{"compound": "monoclinic HfO2", "space_group": "#14", "system": "(Mg_Hf + Ti_Hf) complex, net spin moment: 0 μB for charge 0, 1 μB for charge -1, metastable defect configuration for charge -1", "method": "DD-r2SCAN", "remark": "one charge is never the lowest (negative U); such values missed their lab check", "FWHM at 0 K of the luminescence from electron capture by a centre of charge 0 [eV]": 0.62}
{"compound": "Si", "system": "(B_Si + S_Si) complex, net magnetization 0 μB (q = +1), 1 μB (q = 0)", "method": "HSE06", "remark": "such values missed their lab check", "FWHM at 0 K of the luminescence from electron capture by a centre of charge +1 [eV]": 0.07, "spectral width of the emission at T = 0 K (h⁺ capture, initial q = 0) [eV]": 0.09}
{"compound": "3C-SiC", "space_group": "F-43m", "system": "Pt on Si's site, net spin 1 μB at charge +1 and 2 μB at charge 0", "method": "DD-r2SCAN", "remark": "the spin is unsure; such values missed their lab check", "spectral width of the emission at T = 0 K (h⁺ capture, initial q = 0) [eV]": 0.34}
{"compound": "ordered Hf0.5Zr0.5O2", "space_group": "#7", "system": "(Ga_Hf + V_O) complex, O site, 2 Hf + 1 Zr neighbours at a mean 2.11 Å, net moment 0 μB at charge -1 and 1 μB at charge -2", "method": "HISS", "remark": "the host also self-traps holes; such values missed their lab check", "spectral width of the emission at T = 0 K (h⁺ capture, initial q = -2) [eV]": 0.40}
{"compound": "alpha-Al2O3", "space_group": "#167", "system": "(Ge_Al + V_O) complex, net spin moment: 0 μB for charge +3, 1 μB for charge +2, metastable defect configuration for charge +3", "method": "HSE06", "remark": "one charge is never the lowest (negative U); the pair isn't bound at some charges; such values missed their lab check", "FWHM at 0 K of the luminescence from electron capture by a centre of charge +3 [eV]": 0.71}